Computed values

Q: What does r2SCAN+rVV10 give for monoclinic CrGaSe3 (space group P21/m, no. 11) (spin polarisation off)?
A: The calculated bandgap is 0.00 eV.

Task: estimate the DFT (PBEsol) result for NiAs-type barium monoxide.
Answer: calculated bandgap 2.34 eV
Experimentally, BaO (NaCl structure, Fm-3m) has a band gap of 3.98 eV (2 K, direct, at X).

Q: What does r2SCAN+rVV10 give for monoclinic In2Hf2O7 (space group C2/m, no. 12) (fixed Ga2Hf2O7 cell)?
A: The calculated bandgap is 1.84 eV.

Q: What does vdW-DF-C09 give for tetragonal BaTiO3 (space group P4mm)?
A: The calculated bandgap is 1.79 eV.
As measured, it has a band gap of 3.3 eV (perovskite, approximate).